Computed values

formula	symmetry	method	result
cubic Hf₃ZrO	Pm3̄m, no. 221	MACE-MPA-0 (machine-learned potential)	G_Hill 52.79 GPa; Hill-averaged Young's modulus 138.7 GPa; elastic stiffness constant C11 156.4 GPa; elastic stiffness constant C12 107.3 GPa; elastic stiffness constant C44 87.61 GPa; Voigt-Reuss-Hill Poisson ratio ν_VRH 0.313
monoclinic Mg₂Pd₅Au₅	C2/m, no. 12	EAM (force field)	G_Hill 29.41 GPa; Hill-averaged Young's modulus 82.59 GPa; Voigt-Reuss-Hill Poisson ratio ν_VRH 0.404; longitudinal wave velocity of the polycrystalline aggregate 3.735 km s⁻¹; aggregate shear-wave velocity V_S 1.497 km s⁻¹; Debye temperature derived from elastic moduli 198.3 K
monoclinic SrZrPdTe₃	P2₁/m, no. 11	PET-OMAD-S+D3(BJ) (machine-learned potential)	G_Hill 28.15 GPa; Hill-averaged Young's modulus 72.33 GPa; Voigt-Reuss-Hill Poisson ratio ν_VRH 0.285; longitudinal wave velocity of the polycrystalline aggregate 3.587 km s⁻¹; aggregate shear-wave velocity V_S 1.968 km s⁻¹; Debye temperature derived from elastic moduli 222.1 K
orthorhombic Mg₂In₅Bi	Pbam, no. 55	PET-MAD-S 1.6 (machine-learned potential)	G_Hill 6.34 GPa; Hill-averaged Young's modulus 18.13 GPa; Voigt-Reuss-Hill Poisson ratio ν_VRH 0.429; longitudinal wave velocity of the polycrystalline aggregate 2.728 km s⁻¹; aggregate shear-wave velocity V_S 0.961 km s⁻¹; Debye temperature derived from elastic moduli 111.0 K
tetragonal Co₂CuAl₃	P4/mmm, no. 123	r²SCAN	G_Hill 108.0 GPa; Hill-averaged Young's modulus 268.3 GPa; elastic stiffness constant C11 294.0 GPa; elastic stiffness constant C12 114.5 GPa; elastic stiffness constant C13 128.4 GPa; elastic stiffness constant C33 234.4 GPa
orthorhombic Hg₃SSe₂	Cmc2₁, no. 36	PET-OMat-S+D3(BJ) (machine-learned potential)	G_Hill 13.06 GPa; Hill-averaged Young's modulus 36.00 GPa; Voigt-Reuss-Hill Poisson ratio ν_VRH 0.379; longitudinal wave velocity of the polycrystalline aggregate 2.940 km s⁻¹; aggregate shear-wave velocity V_S 1.299 km s⁻¹; Debye temperature derived from elastic moduli 143.2 K
monoclinic Pb₄STeSe₂	P2₁/m, no. 11	PET-OMAD-S (machine-learned potential)	G_Hill 22.40 GPa; Hill-averaged Young's modulus 58.00 GPa; highest zone-center phonon frequency of the computed cell 184.3 cm-1; energy of mixing ΔE_mix (reference states: Pb₄SSe₃ and Pb₄STe₃, both in space group R3̄m) 5.157 meV atom⁻¹; Voigt-Reuss-Hill Poisson ratio ν_VRH 0.294; longitudinal wave velocity of the polycrystalline aggregate 3.057 km s⁻¹
monoclinic Mg₅Se₂S₂Te	Cm, no. 8	PET-OMAD-S (machine-learned potential)	G_Hill 41.37 GPa; Hill-averaged Young's modulus 102.0 GPa; highest zone-center phonon frequency of the computed cell 303.4 cm-1; energy of mixing ΔE_mix (reference states: Mg₅Se₄Te and Mg₅S₄Te, both in space group I4/m) 5.186 meV atom⁻¹; Voigt-Reuss-Hill Poisson ratio ν_VRH 0.233; longitudinal wave velocity of the polycrystalline aggregate 5.542 km s⁻¹